Computed values

Cs2La2S3 in P-3m1 was studied in rev-vdW-DF2, where its total magnetic moment per atom equals 0.0 Bohr magnetons per atom.
Within r2SCAN, Mn2AsTe in I-42d is found to have a total magnetic moment per atom of 2.2 Bohr magnetons per atom.
Pd3Au8In in P3m1 was studied in r2SCAN, where its total magnetic moment per atom equals 0.0 Bohr magnetons per atom.
Al3Cr4TiO12 in R-3 was studied in r2SCAN, where its total magnetic moment per atom equals 0.0 Bohr magnetons per atom.
Within r2SCAN, SrCo2F6 in Cm is found to have a total magnetic moment per atom of 0.0 Bohr magnetons per atom.
Within r2SCAN, LiMgSiS in R-3m is found to have a total magnetic moment per atom of 0.0 Bohr magnetons per atom.
Ca5Cd4O8(OH)F in P-3m1 was studied in HSE06+D3, where its total magnetic moment per atom equals 0.0 Bohr magnetons per atom.
Within r2SCAN+rVV10, Ca4WSb4O13 in P4/m is found to have a total magnetic moment per atom of 0.0 Bohr magnetons per atom.
La3InO6 in R-3 was studied in r2SCAN, where its total magnetic moment per atom equals 0.0 Bohr magnetons per atom.
CdAlSiP3 in P2_1 was studied in r2SCAN+rVV10, where its total magnetic moment per atom equals 0.0 Bohr magnetons per atom.
Within HSE06, BeSi4O9 in C2 is found to have a total magnetic moment per atom of 0.0 Bohr magnetons per atom.
Cu2Nb7TcO20F in Cm was studied in r2SCANh, where its total magnetic moment per atom equals 0.0 Bohr magnetons per atom.
Within r2SCAN, Zr4As5 in R-3m is found to have a total magnetic moment per atom of 0.0 Bohr magnetons per atom.
Within r2SCAN, K2W2O7 (potassium ditungstate) in P2_12_12 is found to have a total magnetic moment per atom of 0.0 Bohr magnetons per atom.
FrLi3Al8Sb4Te8 in I-4m2 was studied in r2SCAN+D4, where its total magnetic moment per atom equals 0.0 Bohr magnetons per atom.
CdSn4Te5 in Immm was studied in r2SCAN+rVV10, where its total magnetic moment per atom equals 0.0 Bohr magnetons per atom.